Relaxed structures from a DFT study of In on Zn's site next to N on Se's site in ZnSe (F-43m)

They can include metastable forms, forms that only their symmetry keeps from distorting, and reference structures, such as a clean host or a free molecule. Many lattices were held, and may come from another functional. Learned potentials proposed many of the starting structures, and made any amorphous part.

A supercell with the defect (1 In, 1 N, 31 Se and 31 Zn atoms), relaxed in r2SCAN:
64
Lattice="0 11.333 0 -11.333 0 0 0 0 11.333" pbc="T T T"
Zn -5.635 0.031 0.023
Zn -0.006 0.026 0.006
Zn -8.494 2.784 0.045
Zn -5.64 5.661 0.007
Zn -2.882 8.505 0.045
In -0.237 5.429 0.237
Zn -2.609 3.058 0.294
Se -9.993 1.477 1.448
Se -4.195 1.471 1.411
Se -7.081 4.248 1.418
Se -4.189 7.007 1.448
Se -7.073 9.926 1.429
Se -1.418 9.918 1.418
N -1.466 4.201 1.466
Se -9.907 7.092 1.466
Zn -0.293 3.058 2.609
Zn -2.609 5.373 2.609
Zn -8.54 0.03 2.827
Zn -2.842 0.013 2.842
Zn -5.654 2.825 2.842
Zn -5.635 8.461 2.828
Zn -8.494 5.622 2.882
Zn -0.045 8.506 2.882
Se -7.092 1.421 4.246
Se -1.411 1.471 4.195
Se -9.993 4.219 4.189
Se -4.195 4.255 4.195
Se -1.448 7.007 4.189
Se -4.248 9.913 4.248
Se -7.077 7.074 4.252
Se -9.925 9.922 4.252
Zn -0.023 0.031 5.635
Zn -8.54 2.84 5.636
Zn -5.635 5.643 5.635
Zn -0.006 5.661 5.64
Zn -2.828 8.461 5.635
Zn -5.667 0.003 5.668
Zn -2.842 2.824 5.654
Zn -8.502 8.497 5.666
Se -9.926 1.415 7.077
Se -4.246 1.421 7.092
Se -7.073 4.237 7.073
Se -1.418 4.248 7.081
Se -9.925 7.075 7.077
Se -4.252 7.074 7.077
Se -7.083 9.916 7.083
Se -1.429 9.926 7.073
Zn -8.502 0 8.502
Zn -2.827 0.031 8.54
Zn -5.636 2.84 8.541
Zn -0.045 2.785 8.494
Zn -2.882 5.622 8.494
Zn -8.488 5.676 8.488
Zn -11.324 8.511 8.488
Zn -5.666 8.497 8.501
Se -7.077 1.414 9.925
Se -9.907 4.2 9.907
Se -7.076 7.075 9.925
Se -1.466 7.092 9.907
Se -9.925 9.923 9.925
Se -4.252 9.922 9.925
Se -1.448 1.477 9.994
Se -4.189 4.219 9.994
Zn -8.488 8.511 11.324

A supercell with the defect (1 In, 1 N, 31 Se and 31 Zn atoms), relaxed in HSE06:
64
Lattice="0 11.333 0 -11.333 0 0 0 0 11.333" pbc="T T T"
Zn -5.635 0.031 0.024
Zn -0.009 0.027 0.009
Zn -8.495 2.786 0.043
Zn -5.64 5.658 0.009
Zn -2.881 8.504 0.044
In -0.235 5.432 0.234
Zn -2.605 3.062 0.295
Se -9.995 1.479 1.449
Se -4.194 1.473 1.41
Se -7.082 4.246 1.42
Se -7.075 9.924 1.429
Se -1.42 9.918 1.42
N -1.455 4.211 1.455
Se -4.188 7.004 1.45
Se -9.914 7.084 1.458
Zn -0.294 3.062 2.605
Zn -2.605 5.371 2.605
Zn -8.541 0.03 2.823
Zn -2.844 0.016 2.845
Zn -5.653 2.821 2.845
Zn -5.634 8.461 2.825
Zn -8.494 5.623 2.88
Zn -0.044 8.504 2.88
Se -7.095 1.42 4.248
Se -1.409 1.473 4.195
Se -9.995 4.218 4.187
Se -4.194 4.256 4.194
Se -1.45 7.004 4.188
Se -4.249 9.912 4.249
Se -7.077 7.074 4.251
Se -9.926 9.92 4.251
Zn -0.024 0.031 5.635
Zn -8.542 2.844 5.636
Zn -5.635 5.642 5.635
Zn -0.009 5.658 5.64
Zn -2.825 8.461 5.634
Zn -5.669 0.003 5.668
Zn -2.845 2.821 5.653
Zn -8.502 8.497 5.665
Se -9.926 1.415 7.078
Se -4.248 1.419 7.095
Se -7.075 4.237 7.075
Se -1.42 4.247 7.082
Se -9.926 7.073 7.076
Se -4.251 7.074 7.077
Se -7.084 9.915 7.084
Se -1.429 9.924 7.075
Zn -8.502 0.001 8.502
Zn -2.823 0.03 8.541
Zn -5.636 2.844 8.542
Zn -0.044 2.785 8.495
Zn -2.88 5.624 8.495
Zn -8.489 5.678 8.489
Zn -11.32 8.511 8.488
Zn -5.665 8.497 8.502
Se -7.078 1.415 9.926
Se -9.915 4.208 9.915
Se -7.076 7.073 9.926
Se -1.458 7.085 9.915
Se -9.926 9.924 9.926
Se -4.251 9.921 9.926
Se -1.449 1.479 9.996
Se -4.187 4.218 9.995
Zn -8.488 8.511 11.321

A supercell with the defect (1 In, 1 N, 31 Se and 31 Zn atoms), relaxed in PBEsol:
64
Lattice="0 11.333 0 -11.333 0 0 0 0 11.333" pbc="T T T"
Zn -5.636 0.03 0.024
Zn -0.011 0.026 0.011
Zn -8.496 2.785 0.045
Zn -5.64 5.656 0.01
Zn -2.881 8.504 0.045
In -0.238 5.43 0.238
Zn -2.609 3.057 0.298
Se -9.996 1.478 1.45
Se -4.195 1.472 1.411
Se -7.081 4.245 1.42
Se -4.188 7.004 1.449
Se -7.073 9.926 1.429
Se -1.422 9.919 1.422
N -1.47 4.196 1.47
Se -9.903 7.097 1.467
Zn -0.298 3.057 2.61
Zn -2.61 5.369 2.609
Zn -8.541 0.03 2.825
Zn -2.846 0.015 2.847
Zn -5.653 2.821 2.845
Zn -5.634 8.461 2.825
Zn -8.494 5.623 2.881
Zn -0.045 8.504 2.881
Se -7.093 1.42 4.247
Se -1.411 1.471 4.196
Se -9.995 4.218 4.187
Se -4.195 4.255 4.195
Se -1.45 7.004 4.188
Se -7.074 7.074 4.25
Se -4.249 9.912 4.249
Se -9.926 9.922 4.251
Zn -0.023 0.03 5.637
Zn -8.54 2.843 5.635
Zn -5.636 5.642 5.636
Zn -0.01 5.657 5.639
Zn -2.825 8.461 5.634
Zn -5.67 0.002 5.67
Zn -2.845 2.821 5.653
Zn -8.5 8.497 5.663
Se -9.926 1.416 7.075
Se -4.247 1.42 7.094
Se -7.073 4.238 7.073
Se -1.42 4.246 7.081
Se -9.923 7.075 7.071
Se -4.25 7.074 7.074
Se -7.084 9.915 7.084
Se -1.429 9.926 7.073
Zn -8.502 0.003 8.502
Zn -2.825 0.031 8.541
Zn -5.636 2.842 8.541
Zn -0.044 2.785 8.495
Zn -2.881 5.623 8.494
Zn -8.486 5.681 8.486
Zn -11.317 8.514 8.485
Zn -5.663 8.497 8.501
Se -7.076 1.416 9.926
Se -9.903 4.199 9.903
Se -7.072 7.075 9.925
Se -1.467 7.098 9.902
Se -9.925 9.928 9.925
Se -4.251 9.923 9.926
Se -1.449 1.478 9.996
Se -4.187 4.218 9.995
Zn -8.485 8.514 11.317

A supercell with the defect (1 In, 1 N, 31 Se and 31 Zn atoms), relaxed in RPBE:
64
Lattice="0 11.333 0 -11.333 0 0 0 0 11.333" pbc="T T T"
Zn -5.636 0.03 0.023
Zn -0.008 0.027 0.009
Zn -8.496 2.783 0.045
Zn -5.64 5.659 0.01
Zn -2.882 8.503 0.045
In -0.233 5.433 0.234
Zn -2.613 3.054 0.291
Se -4.196 1.471 1.406
Se -7.082 4.247 1.419
Se -7.072 9.926 1.429
Se -1.419 9.918 1.419
Se -9.997 1.479 1.455
N -1.467 4.199 1.467
Se -4.187 7.003 1.455
Se -9.901 7.098 1.463
Zn -0.29 3.054 2.614
Zn -2.613 5.376 2.613
Zn -8.539 0.029 2.822
Zn -2.844 0.014 2.844
Zn -5.653 2.821 2.845
Zn -5.635 8.461 2.824
Zn -8.496 5.621 2.882
Zn -0.045 8.503 2.883
Se -7.094 1.42 4.248
Se -1.406 1.47 4.196
Se -9.997 4.214 4.188
Se -4.196 4.26 4.196
Se -1.455 7.003 4.188
Se -4.249 9.913 4.249
Se -7.076 7.074 4.251
Se -9.924 9.921 4.251
Zn -0.023 0.029 5.636
Zn -8.541 2.845 5.637
Zn -5.636 5.642 5.636
Zn -0.01 5.659 5.64
Zn -2.824 8.462 5.635
Zn -5.669 0.003 5.669
Zn -2.845 2.821 5.653
Zn -8.5 8.497 5.664
Se -9.925 1.415 7.077
Se -4.247 1.42 7.094
Se -7.073 4.238 7.073
Se -1.419 4.247 7.082
Se -9.925 7.074 7.072
Se -4.251 7.075 7.076
Se -7.084 9.915 7.084
Se -1.429 9.926 7.073
Zn -8.502 0.002 8.501
Zn -2.822 0.03 8.54
Zn -5.637 2.845 8.541
Zn -0.045 2.784 8.496
Zn -2.883 5.621 8.496
Zn -8.486 5.681 8.486
Zn -11.319 8.514 8.486
Zn -5.664 8.497 8.501
Se -7.078 1.415 9.924
Se -9.901 4.204 9.901
Se -7.071 7.074 9.925
Se -1.463 7.097 9.901
Se -9.926 9.928 9.925
Se -4.251 9.921 9.924
Se -1.454 1.479 9.997
Se -4.188 4.213 9.998
Zn -8.485 8.514 11.318
